Simulation summary

With DFT-r2SCAN, we obtain for breathing pyrochlore LiInCr4S8 a largest local moment of 2.78 μB, a magnetization of 0.53 T and a lowest energy among non-FM spin configurations, referenced to FM of 6 meV per magnetic atom.

With DFT-r2SCAN, we obtain for Fe3InGe2 (iron indium germanide) in P6/mmm a largest local moment of 2.34 μB, a magnetization of 0.00 T, an absolute value of the spin polarization at E_F of 0.00 % and a lowest energy among non-FM spin configurations, referenced to FM of -42 meV per magnetic atom.

Calculations on BaW2O6 (barium tungsten oxide) in C2/m with r2SCAN+U (remark: the magnetic order is undecided) yield a largest local moment of 0.45 μB, a magnetization of 0.17 T and a lowest energy among non-FM spin configurations, referenced to FM of 0.0 meV per magnetic atom.

With r2SCAN+U, we obtain for AgCu6VMo5O24 in P1 (remark: the magnetic order is undecided) a largest local moment of 0.75 μB, a magnetization of 0.05 T and a lowest energy among non-FM spin configurations, referenced to FM of -1 meV per magnetic atom.

With DFT-r2SCAN, we obtain for PbAu3O6 in C2/m (remark: the magnetic order is undecided) a largest local moment of 0.10 μB, a magnetization of 0.06 T and a lowest energy among non-FM spin configurations, referenced to FM of 2 meV per magnetic atom.

Calculations on Cs3Rb(O2)4 in I-42m with DFT-r2SCAN (remark: the magnetic order is undecided) yield a largest local moment of 0.32 μB, a magnetization of 0.00 T and a lowest energy among non-FM spin configurations, referenced to FM of -1 meV per magnetic atom.

With r2SCAN+U+rVV10, we obtain for CaMnO3 in Pnma a largest local moment of 2.53 μB, a magnetization of 0.00 T and a lowest energy among non-FM spin configurations, referenced to FM of -22 meV per magnetic atom. As measured, CaMnO3 (Pnma) has an ordered moment of 2.75 μB (orthorhombic perovskite, for Mn).

With r2SCAN+U, we obtain for Ra2MnTiO5 (radium manganese titanium oxide) in Ima2 a largest local moment of 3.74 μB, a magnetization of 0.00 T and a lowest energy among non-FM spin configurations, referenced to FM of -96 meV per magnetic atom.

With DFT-r2SCAN, we obtain for Zr2V3Ni intermetallic in P63/mmc a largest local moment of 0.80 μB, a magnetization of 0.00 T, an absolute value of the spin polarization at E_F of 0.00 % and a lowest energy among non-FM spin configurations, referenced to FM of -12 meV per magnetic atom.

Calculations on FeCo5 in P-3m1 with DFT-r2SCAN yield a largest local moment of 2.97 μB, a magnetization of 2.17 T, an absolute value of the spin polarization at E_F of 65 % and a lowest energy among non-FM spin configurations, referenced to FM of 189 meV per magnetic atom.

With DFT-r2SCAN, we obtain for Ta5V intermetallic in Cmmm a largest local moment of 1.55 μB, a magnetization of 0.00 T, an absolute value of the spin polarization at E_F of 0.00 % and a lowest energy among non-FM spin configurations, referenced to FM of -54 meV per magnetic atom.

With r2SCAN+rVV10, we obtain for Li3Ba4H10 (lithium barium hydride) in I4/mmm (remark: the magnetic order is undecided) a largest local moment of 0.09 μB, a magnetization of 0.05 T and an absolute value of the spin polarization at E_F of 100 %.

With DFT-r2SCAN, we obtain for Ba2FeO4 (barium iron oxide) in P21/c a largest local moment of 2.79 μB, a magnetization of 0.00 T and a lowest energy among non-FM spin configurations, referenced to FM of -9 meV per magnetic atom.

With DFT-r2SCAN, we obtain for Co2MnSn intermetallic in Fm-3m a largest local moment of 3.40 μB, a magnetization of 1.15 T, an absolute value of the spin polarization at E_F of 29 % and a lowest energy among non-FM spin configurations, referenced to FM of 103 meV per magnetic atom. When Co2MnSn (Fm-3m) is measured, the ordered moment is 3.6 μB (L2_1, for Mn). When Co2MnSn (Fm-3m) is measured, the saturation magnetisation is 0.993 T (298 K, effective magnetisation, includes small anisotropy contribution; 100 nm film, ferromagnetic resonance).

With DFT-r2SCAN, we obtain for MnRh4 intermetallic in I4/m a largest local moment of 3.74 μB, a magnetization of 0.00 T, an absolute value of the spin polarization at E_F of 0.00 % and a lowest energy among non-FM spin configurations, referenced to FM of -97 meV per magnetic atom.

Calculations on Fe4O5 (iron oxide) in Cmcm with r2SCAN+U yield a largest local moment of 3.96 μB, a magnetization of 0.00 T and a lowest energy among non-FM spin configurations, referenced to FM of -86 meV per magnetic atom.

With DFT-r2SCAN, we obtain for MnRhGe in Pnma a largest local moment of 3.90 μB, a magnetization of 1.02 T, an absolute value of the spin polarization at E_F of 3 % and a lowest energy among non-FM spin configurations, referenced to FM of 27 meV per magnetic atom.

With r2SCAN+U, we obtain for LiNi4O8 in C2/m (remark: the magnetic order is undecided) a largest local moment of 0.96 μB, a magnetization of 0.09 T and a lowest energy among non-FM spin configurations, referenced to FM of 1 meV per magnetic atom.

With r2SCAN+U, we obtain for Ba6Y2Fe4O15 (barium yttrium iron oxide) in P2/c a largest local moment of 3.74 μB, a magnetization of 0.00 T and a lowest energy among non-FM spin configurations, referenced to FM of -59 meV per magnetic atom.

Calculations on NaCu3F7 (sodium copper fluoride) in C2/c with r2SCAN+U yield a largest local moment of 0.80 μB, a magnetization of 0.00 T and a lowest energy among non-FM spin configurations, referenced to FM of -18 meV per magnetic atom.

With DFT-r2SCAN, we obtain for PuSbTe in P4/nmm a largest local moment of 4.99 μB, a magnetization of 0.00 T, an absolute value of the spin polarization at E_F of 0.00 % and a lowest energy among non-FM spin configurations, referenced to FM of -23 meV per magnetic atom.

Calculations on Fe3Ir intermetallic in P4/mmm with OFR2 yield a largest local moment of 2.83 μB, a magnetization of 2.11 T, an absolute value of the spin polarization at E_F of 8 % and a lowest energy among non-FM spin configurations, referenced to FM of 78 meV per magnetic atom.

Calculations on LiNiVO4 (lithium nickel vanadium oxide) in P4322 with r2SCAN+U (remark: the magnetic order is undecided) yield a largest local moment of 1.67 μB, a magnetization of 0.34 T and a lowest energy among non-FM spin configurations, referenced to FM of 0.0 meV per magnetic atom.

With DFT-r2SCAN, we obtain for Li3Nb6O11 in P-3m1 (remark: the magnetic order is undecided) a largest local moment of 0.17 μB, a magnetization of 0.15 T, an absolute value of the spin polarization at E_F of 95 % and a lowest energy among non-FM spin configurations, referenced to FM of 0.0 meV per magnetic atom.

With r2SCAN+U, we obtain for Cu6ScO8 (copper scandium oxide) in Fm-3m (remark: the magnetic order is undecided) a largest local moment of 0.63 μB, a magnetization of 0.06 T and a lowest energy among non-FM spin configurations, referenced to FM of -31 meV per magnetic atom.

Calculations on AgMnInTe3 (silver manganese indium telluride) in I-42d with DFT-r2SCAN yield a largest local moment of 4.36 μB, a magnetization of 0.00 T and a lowest energy among non-FM spin configurations, referenced to FM of -49 meV per magnetic atom.

Calculations on WMo2O6 in P42/mnm with DFT-HSE06 yield a largest local moment of 1.37 μB and a magnetization of 0.00 T.

Calculations on La3NiPd in C2/m with r2SCAN+rVV10 (remark: the magnetic order is undecided) yield a largest local moment of 0.10 μB, a magnetization of 0.06 T and an absolute value of the spin polarization at E_F of 0.00 %.

With r2SCAN+U, we obtain for BiFeO4 (bismuth iron oxide) in I41md a largest local moment of 3.99 μB, a magnetization of 0.00 T and a lowest energy among non-FM spin configurations, referenced to FM of -104 meV per magnetic atom.

Calculations on NaNb2Te4 (sodium niobium telluride) in P3m1 with r2SCAN+rVV10 (remark: the magnetic order is undecided) yield a largest local moment of 0.13 μB, a magnetization of 0.02 T, an absolute value of the spin polarization at E_F of 31 % and a lowest energy among non-FM spin configurations, referenced to FM of 0.0 meV per magnetic atom.

With DFT-r2SCAN, we obtain for V10In6C (vanadium indium carbide) in P-31m (remark: the magnetic order is undecided) a largest local moment of 2.04 μB, a magnetization of 0.05 T and an absolute value of the spin polarization at E_F of 0.00 %.

With r2SCANh, we obtain for MnZrO3 (manganese zirconium oxide) in R3c a largest local moment of 4.15 μB, a magnetization of 0.00 T and a lowest energy among non-FM spin configurations, referenced to FM of -34 meV per magnetic atom.